Computed values

- AgAs2Ga3Se2 [P-4m2]: HSE06 hybrid DFT calculated smallest direct gap 0.908 eV
- rock salt CTa, uniaxial strain ∥ [111]: +3%: r2SCAN meta-GGA lowest optical phonon at the zone centre (negative if imaginary) 512.3 cm⁻¹
- MoPt2-type Pt2W: r2SCAN meta-GGA density of states within about 0.2 eV of the Fermi level 0.535 states/eV per atom, mean Fermi velocity 5.834 10⁵ m/s
- Zn2AlPN4 [I-4]: r2SCAN meta-GGA volume 10.4 Å³/atom
- Sn4SSeTe2 [R3m]: DFT (PBEsol) volume 27.8 Å³/atom
- Cd5Se4Te [C2/m]: r2SCAN meta-GGA density of states within about 0.2 eV of the Fermi level 0.110 states/eV per atom
- As2Bi4SSe3 [Cm]: r2SCAN meta-GGA mean distance from S to its nearest neighbour 2.545 Å, mean distance from Se to its nearest neighbour 2.726 Å
- Ba4Cl4ISb [Cm]: r2SCAN meta-GGA (remark: doubtful: the cell and its end members may not have kept one structure) energy of mixing from Ba4SbI5 and Ba4SbCl5 in the C2/m structure -14.31 meV/atom